ordered AlP<sub>0.8</sub>Sb<sub>0.2</sub> [Cm]
functional: PET-OMat-S (machine-learned potential)
remark: without LO-TO splitting
highest-frequency Γ mode without LO–TO splitting: 423 1/cm

I<sub>6</sub>MnSbTl [P312]
functional: SevenNet-0 (machine-learned potential)
remark: without LO-TO splitting
highest-frequency Γ mode without LO–TO splitting: 130 1/cm

SrAu3Sn2 [C2/m]
functional: DFT-PBEsol
remark: without LO-TO splitting
highest-frequency Γ mode without LO–TO splitting: 166 1/cm

YHfP2 [R-3m]
functional: PET-MAD-S 1.6 (machine-learned potential)
remark: without LO-TO splitting
highest-frequency Γ mode without LO–TO splitting: 338 1/cm

Co<sub>2</sub>Ni<sub>5</sub>Pt<sub>2</sub> [C2/m]
functional: EAM (force field)
remark: without LO-TO splitting
highest-frequency Γ mode without LO–TO splitting: 283 1/cm

Cd<sub>2</sub>Hg<sub>2</sub>SSe<sub>3</sub> [P3m1]
functional: DFT-PBEsol
remark: without LO-TO splitting
highest-frequency Γ mode without LO–TO splitting: 264 1/cm

Al<sub>6</sub>Co<sub>5</sub>Cu [Cmmm]
functional: SevenNet-l3i5 (machine-learned potential)
remark: without LO-TO splitting
highest-frequency Γ mode without LO–TO splitting: 355 1/cm

Mo<sub>2</sub>NbW<sub>4</sub> [Fmm2]
functional: DFT-PBEsol
remark: without LO-TO splitting
highest-frequency Γ mode without LO–TO splitting: 245 1/cm